Calculated properties

Cu2AgAsS4 in I-42m / r2SCAN / harmonic mean of the directional hole effective masses: 0.215 m_e
HgZn2BeTe4 in P-42m / r²SCAN+SOC / harmonic mean of the directional hole effective masses: 0.182 m_e
PbAt2 in P63mc / mTASK / harmonic mean of the directional hole effective masses: 0.605 m_e
Bi2STeCl2 in P3m1 / rVV10 / harmonic mean of the directional hole effective masses: 1.248 m_e / G_H: 12.97 GPa / isotropic Young's modulus in the Voigt–Reuss–Hill (VRH) scheme: 33.49 GPa / elastic constant C11: 56.53 GPa / elastic constant C12: 23.22 GPa
GaTaOCl4 in C2 / r²SCAN+rVV10 / harmonic mean of the directional hole effective masses: 0.792 m_e
GaAsO4 in Cmmm / mBJ / harmonic mean of the directional hole effective masses: 1.626 m_e
In2Ga3P3Se3 in Pmm2 / r2SCAN / harmonic mean of the directional hole effective masses: 0.563 m_e
ordered Sn0.5Si0.5O2 in C2221 / TASK (remark: doubtful) / harmonic mean of the directional hole effective masses: 4.348 m_e
BaZrSb2O8 in P-3m1 / r2SCAN (remark: doubtful) / harmonic mean of the directional hole effective masses: 2.686 m_e
K2RbBiF6 in R3 / r2SCAN (remark: doubtful) / harmonic mean of the directional hole effective masses: 7.381 m_e
RbK2P in Fm-3m / LDA (remark: doubtful) / harmonic mean of the directional hole effective masses: 0.971 m_e
Al4GaSb4As in Imm2 / PBEsol / harmonic mean of the directional hole effective masses: 0.146 m_e / G_H: 30.98 GPa / isotropic Young's modulus in the Voigt–Reuss–Hill (VRH) scheme: 78.55 GPa / Poisson's ratio (Voigt–Reuss–Hill average): 0.268 / Vickers hardness (empirical model): 4.678 GPa
ordered Ba0.5Sr0.5MoO4 in I-4m2 / r²SCAN-L (remark: doubtful) / harmonic mean of the directional hole effective masses: 2.703 m_e
Ca4Li2PNSe2 in I4/mmm / r2SCAN / harmonic mean of the directional hole effective masses: 0.438 m_e / highest Γ-point phonon frequency of the simulation cell: 700.2 cm^-1
LuTeCl in P4/nmm / PBEsol (remark: doubtful) / harmonic mean of the directional hole effective masses: 0.304 m_e
AgYSe2 in P-421m / r2SCAN / harmonic mean of the directional hole effective masses: 0.558 m_e
RbHI2 in I4/mcm / r2SCAN / harmonic mean of the directional hole effective masses: 0.885 m_e
KN3 in R-3m / MVS / harmonic mean of the directional hole effective masses: 2.516 m_e
Al2BaS4 in I422 / LDA (remark: doubtful) / harmonic mean of the directional hole effective masses: 0.762 m_e
RbIrSe2 in R-3m / BLYP / harmonic mean of the directional hole effective masses: 0.915 m_e
Pb2La2S3OCl2 in Pm / PBEsol / harmonic mean of the directional hole effective masses: 1.642 m_e / highest Γ-point phonon frequency of the simulation cell: 428.6 cm^-1
KO3At in R3c / PBEsol / harmonic mean of the directional hole effective masses: 0.193 m_e / G_H: 19.81 GPa / isotropic Young's modulus in the Voigt–Reuss–Hill (VRH) scheme: 52.36 GPa / elastic constant C11: 88.57 GPa / elastic constant C12: 43.65 GPa / elastic constant C13: 24.21 GPa
In2CuAgS2Te2 in C2 / r2SCAN / harmonic mean of the directional hole effective masses: 0.165 m_e / highest Γ-point phonon frequency of the simulation cell: 284.3 cm^-1
PbThRb2SeS3 in Pm / r²SCAN+SOC (remark: doubtful) / harmonic mean of the directional hole effective masses: 0.634 m_e